Calculated properties

With rev-vdW-DF2, we obtain for antimonselite (antimony(III) selenide) ((100) in-plane biaxial strain of -0.75%) a total energy per atom referenced to zero strain of 0.764 meV/atom and a mean in-plane stress σ$_{∥}$ (positive = tensile) of -0.566 GPa.